Crystal & Space group & System & Functional & Remark & Result \\
\hline
tetragonal BeCdTe$_{2}$ & P-4m2 & hydrogen interstitial defect (H$_{i}$) & r2SCAN, against HSE06's band edges & - & defect's donor level, below the conduction-band bottom 1.64 eV; defect's acceptor level, above the valence-band top 0.61 eV; defect's deepest level, from the nearer band edge 0.61 eV; formation energy of interstitial H⁺ at the valence-band top, from H2 gas 1.29 eV \\
cubic Mg$_{3}$B$_{2}$N$_{4}$ & I2$_{1}$3 & zinc-for-magnesium substitution (Zn$_{Mg}$) & r2SCAN, against HSE06's band edges & - & defect's donor level, below the conduction-band bottom 3.88 eV; defect's deepest level, from the nearer band edge 0.83 eV \\
kesterite-type ZnCu$_{2}$SiSe$_{4}$ & - & hydrogen interstitial defect (H$_{i}$) & r2SCAN, against HSE06's band edges & - & defect's donor level, below the conduction-band bottom 1.04 eV; defect's acceptor level, above the valence-band top 0.89 eV; defect's deepest level, from the nearer band edge 0.89 eV; formation energy of interstitial H⁺ at the valence-band top 1.08 eV \\
monoclinic BTe & C2/m & hydrogen interstitial defect (H$_{i}$) & r2SCAN+rVV10, against HSE06's band edges & relaxed again to an a axis 8% shorter than its try's & defect's donor level, below the conduction-band bottom 1.19 eV; defect's acceptor level, above the valence-band top 1.19 eV; defect's deepest level, from the nearer band edge 0.89 eV; formation energy of interstitial H⁺ at the valence-band top 1.17 eV \\